We ran transition-state theory on rev-vdW-DF2//r²SCAN+rVV10 on the reaction WF6 → WF5* + F* (dissociative adsorption) on Mo(110) with a 0.5 ML p(2×1) O overlayer in threefold hollow sites (1.12 nm² cell) (remark: r2SCAN+rVV10 missed its lab check on barriers; a structure isn't fully relaxed) and found that its log10 of the rate of crossing the barrier in s⁻¹ (from the gas at 1 Torr, per free site, 100 °C) is 3.9, its log10 of the rate of crossing the barrier in s⁻¹ (from the gas at 1 Torr, per free site, 200 °C) is 3.2, its log10 of the rate of crossing the barrier in s⁻¹ (from the gas at 1 Torr, per free site, 300 °C) is 2.7, its log10 of the rate of crossing the barrier in s⁻¹ (from the gas at 1 Torr, per free site, 400 °C) is 2.5, its log10 of the rate constant of crossing the barrier in s⁻¹ (from the adsorbed state, 100 °C) is 11.2 and its log10 of the rate constant of crossing the barrier in s⁻¹ (from the adsorbed state, 200 °C) is 11.5. When the reaction Ru(dmbd)(CO)3 → C9H9O3Ru* + H* (by C-H scission; Ru(dmbd)(CO)3 = tricarbonyl(2,3-dimethylbutadiene)ruthenium) on amorphous MoO3 with 4.1 OH per nm² (a model of molybdenum's native oxide) (1.46 nm² cell, gas at 10 Pa) is calculated with transition-state theory on HSE06-D3(BJ)//r²SCAN+rVV10 (remark: r2SCAN+rVV10 missed its lab check on sticking probabilities; a by-product's leaving isn't counted; an electron probably moves on adsorption; from a constrained structure, not a true saddle; one patch of a glass that a learned potential made; the product can fall back, so it assumes a further step that takes 1 s; with estimated vibrations), the log10 of the net rate per site in s⁻¹, ignoring competing reactions (150 °C) is -7.0, the log10 of the net rate per site in s⁻¹, ignoring competing reactions (250 °C) is -6.1, the log10 of the net rate per site in s⁻¹, ignoring competing reactions (350 °C) is -7.2 and the log10 of the net rate per site in s⁻¹, ignoring competing reactions (450 °C) is -8.2. We ran transition-state theory on rev-vdW-DF2//r²SCAN+rVV10 on tetrakis(ethylmethylamido)hafnium adsorbed on a full inhibitor layer of butylphosphonic acid (bound by BuPO3H2 → PC4H10O3* + ½ H2; 5.4 per nm²), less one molecule per cell, on pristine W(110) (1.48 nm² cell, gas at 10 Pa) (remark: not checked against measurements; the reference layer relaxed to a lower form; with estimated vibrations) and found that its log10 of the equilibrium fractional coverage by the intact molecule, ignoring reactions (250 °C) is -11.6. When the band of the Si-O stretch of OH bonded to Si (mixed with the bend of OH bonded to Si; motion of the slab's own bonds; the lower in wavenumber of 2 such; 2 modes per cell) at the reacting site before the step O-MoCl4* + H2O → O-MoCl3(OH)* + HCl (earlier: MoCl5 binds at O-H and loses Cl as HCl) on (101) surface of α-cristobalite SiO2 with 4.9 Q³ silanols/nm² (1.6 nm² cell) is calculated with rev-vdW-DF2, the mean length of the stretching bonds is 1.640 Å. When PtHg4 in Im-3m (r2SCAN structure) is calculated with PBEsol + Boltzmann transport with a constant mean free path (remark: the same calculation in r2SCAN missed its lab check), the apparent carrier density from the size of the mean Hall coefficient at 295 K is 0.416 ×10²² cm⁻³ and the Hall mobility at 295 K per nm of mean free path is 4.61 cm²/(V s). We ran ωB97M-V//ωB97X-D3(BJ) on gaseous PO(OMe)2 (name: dimethoxooxophosphorus) (remark: not checked against measurements) and found that its vertical ionization energy is 8.77 eV, its adiabatic ionization energy is 7.24 eV, its vertical electron affinity is 1.24 eV, its adiabatic electron affinity is 2.35 eV and its anion vertical detachment energy is 3.23 eV. When the gas-phase dissociation SiH2(NHMe2) → SiH(NHMe2) + H is calculated with CCSD(T)//ωB97X-D3(BJ) (remark: not checked against measurements), the bond dissociation energy at 0 K is 3.34 eV. When a surface Ir atom (bonded to 9 Ir, and to Cl of the adsorbate; 0.1 Å above the adsorbate-free surface's top heavy atom; one of 2 alike) beside intact adsorbed MoOCl4 on bare Ir(111) (coverage 0.98 per nm²) is calculated with r²SCAN on r²SCAN+rVV10 geometries (remark: partly dissociated, with a bond stretched by over 18%; at best metastable, as a reacted form is lower), the Bader charge of Ir (ground state) is 0.10 e and the Bader charge of Ir (with the core hole, counting its charge) is -0.07 e. We ran RPBE ΔSCF on r²SCAN+rVV10 geometries on a Si atom (in C3H9Si; bonded to 3 C, and to 3 Ru of the surface) of reacted SiMe3Cl (split into C3H9Si (on Ru) and Cl (on Ru)) on bare Ru(0001) (coverage 0.99 per nm²) (remark: its lab check passed, but had no case like this; other products may be lower) and found that its core-level Si 2p3/2 binding energy (from the Fermi level, calibrated to one measured line) is 99.69 eV. When an In atom (neighbours O at 2.12, 2.16, 2.19 and 2.32 Å; H at 1.82 Å; nearest metal Zn at 3.06 Å; 1.82 Å from the defect) at an O vacancy holding one H (charge +1; as H on metal; the missing O was bonded to 3 In; nearest metals In at 2.1 Å, In at 2.2 Å, In at 2.9 Å, In at 3.5 Å and Zn at 3.6 Å) in indium zinc oxide (amorphous, 1 In per 5 Zn) is calculated with LAK on r²SCAN geometries (remark: such values missed their lab check, which had only other elements; a learned potential made the glass), the quadrupole coupling C_Q of ¹¹⁵In is 284 MHz and the field-gradient asymmetry η is 0.68. We ran r2SCAN on antisite silicon on the nitrogen sublattice complexed with a nitrogen vacancy defect in β-Si3N4 (charge +2, on the N site with 3 Si at 1.73 to 1.74 Å and the N site with 3 Si at 1.73 Å, atom: Si with 4 N at 1.68 to 1.94 Å, 2.6 Å from the defect) (remark: leaves out electrons in basins with no nucleus) and found that its Bader charge of Si (ground state) is 3.05 e and its change in the Bader charge of Si (from the perfect crystal) is -0.03 e. We ran r²SCAN+rVV10 on an unsupported (101) nanosheet comprising 12 cationic layers of orthorhombic Pca21-Hf0.5Zr0.5O2 (polar axis c, Hf and Zr in alternate planes, with 3 H2O taken up on each face and 1 × (H⁺ taken off on the positive face and H⁺ added on the negative face) per 37 Å² cell) (remark: not checked against measurements) and found that its spacing between cation layers 7 and 8 (counted from the polarization's positive face) is 1.813 Å, its spacing between cation layers 8 and 9 (counted from the polarization's positive face) is 1.821 Å, its spacing between cation layers 9 and 10 (counted from the polarization's positive face) is 1.805 Å, its spacing between cation layers 10 and 11 (counted from the polarization's positive face) is 1.840 Å and its spacing between cation layers 11 and 12 (counted from the polarization's positive face) is 1.746 Å. When the aqueous cleavage of the Ge-O bond of GeH(GeH3)2-OH (a cluster model of germanium) by HF2⁻ (3 further explicit waters, etchant at 1 mol/L, associative path) is calculated with ωB97M-V/SMD//B3LYP-D4 (remark: this method missed its lab check), the electronic energy of the reactant complex relative to the separated reactants is -36.2 kJ/mol, the electronic energy of the first transition state relative to the separated reactants (Ge-F forms and 2 H transfers) is -3.8 kJ/mol, the electronic energy of the first intermediate relative to the separated reactants (adduct) is -17.6 kJ/mol, the electronic energy of the second transition state relative to the separated reactants (2 H transfers) is -2.7 kJ/mol, the electronic energy of the second intermediate relative to the separated reactants (adduct) is -42.9 kJ/mol and the electronic energy of the product complex relative to the separated reactants is -55.1 kJ/mol. When OH adsorbed on Si(100)-(2×1), with one OH and one H on each dimer, and every OH on the same side of the row (coverage 0.85 per nm², intact) is calculated with ωB97M-V//r²SCAN+rVV10 (remark: not checked against measurements; at best metastable, as a reacted form is lower in r2SCAN+rVV10; a bond of the surface opens), the adsorption energy (negative if bound) is -2.67 eV. We ran HSE06 on Ga on N's site in wurtzite GaN in P63mc (in its lowest form at each charge) (remark: it may have changed its form; not checked against measurements) and found that its transition level above the valence band top at -1% strain under uniaxial stress along [100] in the most favourable orientation (0/-1) is 2.625 eV. We ran DD-RSH-CAM on Ru on La's site in hexagonal La2O3 in P-3m1 (remark: less sure for a partly filled d or f shell; r2SCAN misplaces the host's 4f levels; the host's gap may be too wide) and found that its transition level above valence band (-2/-3) is 5.13 eV and its transition level below conduction band (-2/-3) is 1.16 eV. When N on O's site in amorphous In-Ga-Zn oxide (In:Ga:Zn = 1:4:1) (at an O site originally bonded to Ga at 1.80 Å, Ga at 1.81 Å, Ga at 2.03 Å, Fermi level at the conduction band minimum, against ½N2 and ½O2) is calculated with DD-PBE0 (remark: a learned potential made the glass; not checked against measurements, and a related check on crystals missed; a single hole may be bound too weakly; one site in one model), the formation energy (charge 0) is 4.72 eV. We ran r2SCAN on V_O in an amorphous-HfO2 stack between Ti3AlC(001) electrodes (5.3 Å from the electrode's outer plane at interface 2, in the amorphous HfO2, at a site bonded to 4 Hf, 7.2×10¹³ per cm²) (remark: one site in one model; not checked against measurements) and found that its formation energy at the electrode's Fermi level (against O2 molecules) is 6.92 eV, its scavenging energy to move this site's O into the electrode (negative if favourable) (between the electrode's inner atoms) is 2.55 eV, its scavenging energy to move this site's O into the electrode (negative if favourable) (in a vacancy of C that the electrode already has) is 1.06 eV and its energy to move this site's O to the nearer interface (negative if favourable) is 1.43 eV. We ran HSE06 on r²SCAN geometries on an O atom (neighbours Zn at 2.08 Å (which has 5 O), Zn at 2.09 Å (4 O), In at 2.12 Å (5 O), In at 2.12 Å (6 O); 2.42 Å from the defect) at interstitial H (charge 0; as H on metal; nearest metals Zn at 1.8 Å, Zn at 1.8 Å, Zn at 1.9 Å, Zn at 2.8 Å and In at 3.2 Å) in indium zinc oxide (amorphous, 1 In per 2 Zn) (remark: a learned potential made the glass; this form is never the stable one in HSE06) and found that its net s spin on the atom (in its PAW sphere) is 0.004 electrons and its net p spin on the atom (in its PAW sphere) is 0.082 electrons. When substitutional carbon on the oxygen site complexed with substitutional titanium on the hafnium site in m-HfO2 (charge +4, at a 3-fold site of O, C1 symmetry) is calculated with RPBE at r²SCAN's lattice, the mean distance from C to 2 O neighbours (for the defect's C) is 1.324 Å. When atomic Si adlayer on Ni/Si-terminated NiSi(111) (1.16 nm² cell) is calculated with rev-vdW-DF2, the work function (0.9 per nm²) is 4.92 eV, the mean Bader charge per adsorbate (0.9 per nm²) is 0.04 e, the work function (2.6 per nm²) is 4.85 eV, the mean Bader charge per adsorbate (2.6 per nm²) is 0.06 e, the work function (13.0 per nm²) is 4.43 eV and the mean Bader charge per adsorbate (13.0 per nm²) is 0.07 e. We ran rev-vdW-DF2//r²SCAN+rVV10 on the reaction Mg(C5H5)2(g) → MgC5H5* + C5H5* (dissociative adsorption; MgC5H5 goes to the In atom and C5H5 to the P atom) at two top atoms that surface each other across a trough (bare In and bare P) on clean (110)-oriented InP surface (1.47 nm² cell) (remark: not checked against measurements) and found that its adsorption energy before reaction (negative if bound) is -0.95 eV and its reaction energy (from the separated reactants to the product) is 0.15 eV. We ran scalar-relativistic PBE0 on a neutral Al atom interacting with a neutral Ag atom in vacuum (lowest electronic state found, head-on collision, by centre-of-mass energy) (remark: not checked against measurements) and found that its distance of closest approach (at 1000 eV) is 0.525 Å and its distance of closest approach (at 3000 eV) is 0.3544 Å. We ran r2SCAN on Ge:C (Fd-3m, [C] = 6.8×10²⁰ cm⁻³, 1.56% of Ge sites) (periodic array of neutral dopants, at the undoped r2SCAN lattice, no spin-orbit coupling, conduction band edge taken at L) (remark: not checked against measurements; the band edge that is followed isn't the host's outermost in this method) and found that its computed band gap of the undoped host is 0.448 eV. We ran r²SCAN+rVV10 on HfCl4 adsorbed on a full inhibitor layer of aniline (bound by aniline → C6H6N* + ½ H2; 4.5 per nm²), less one molecule per cell, on bare TiN(100) (1.78 nm² cell) (remark: not checked against measurements) and found that its molecular adsorption energy (negative if bound) is -0.74 eV. When a neutral Mg atom interacting with a neutral In atom in vacuum (lowest electronic state found, relative to the separate atoms) is calculated with scalar-relativistic r²SCAN (remark: not checked against measurements), the interaction energy (1.8 Å apart) is 5.178 eV, the interaction energy (2 Å apart) is 2.580 eV, the interaction energy (2.2 Å apart) is 0.964 eV, the interaction energy (2.4 Å apart) is 0.098 eV, the interaction energy (2.6 Å apart) is -0.328 eV and the interaction energy (2.8 Å apart) is -0.499 eV. We ran TASK on an O vacancy near the interface of amorphous Al2O3 on amorphous In3GaZn2O8 (0.1 Å into the amorphous In3GaZn2O8 from interface 1, at a site bonded to 1 Al + 1 Ga + 1 In) (remark: one site in one model; a metastable level in HSE06; the glass itself may hold the carrier; the same calculation in HSE06 missed its lab check) and found that its transition level above valence band of amorphous In3GaZn2O8 (+1/0) is 1.75 eV. When an O atom (bonded to 1 In, 1 Ga and 1 Zn at 1.82 to 2.20 Å) in low-density non-crystalline InGaZnO4 (mass density 4.75 g/cm³) (defect-free, quenched sample 6) is calculated with r2SCAN (remark: such values missed their lab check; a learned potential made the glass), the quadrupole coupling C_Q of ¹⁷O is 5.74 MHz and the field-gradient asymmetry η is 0.61. We ran PBEsol on HSE06 geometries on a vacancy of Si in zinc-blende SiGe in F-43m (an ordered alloy, charge +1, spin 1/2, about C3v symmetry) (remark: sensitive to the k-mesh) and found that its net spin on all the Ge atoms is 0.64 electrons and its net spin on all the Si atoms is 0.36 electrons. We ran r2SCAN on (Zn, Si)-codoped w-AlN with Zn on 16.7% and Si on 16.7% of cation sites ((0001) film at +3% biaxial strain, one quasi-random Al32Zn8Si8N48 cell, single domain) (remark: the same calculation in r2SCAN+rVV10 missed its lab check) and found that its piezoelectric constant d33,f of a clamped film (along its normal) is 5.46 pm/V. We ran HISS on one added water molecule (whole or as two hydroxyls) in amorphous In-Zn oxide (In:Zn = 1:1) (at a site beside a void where it rests at charge 0 as two hydroxyls, with O bonded to Zn at 1.95 Å, Zn at 2.12 Å, In at 2.15 Å, and O bonded to Zn at 2.01 Å, Zn at 2.14 Å, Zn at 2.23 Å) (remark: a learned potential made the glass; not checked against measurements, and a related check on crystals missed; one site in one model; includes a lasting rearrangement of the glass) and found that its energy as two hydroxyls less that as the whole molecule is 0.02 eV. We ran PBEsol + Boltzmann transport with a constant mean free path on FeSi-type RhGe (r2SCAN structure) (remark: not checked against measurements) and found that its transverse orbital magnetoresistance Δρ/ρ (averaged over three axes, with field times mean free path at 100 T nm) is 1.6 %, its transverse orbital magnetoresistance Δρ/ρ (averaged over three axes, with field times mean free path at 1000 T nm) is 100 %, its longitudinal orbital magnetoresistance Δρ/ρ (averaged over three axes, with field times mean free path at 100 T nm) is 0.35 % and its longitudinal orbital magnetoresistance Δρ/ρ (averaged over three axes, with field times mean free path at 1000 T nm) is 10 %.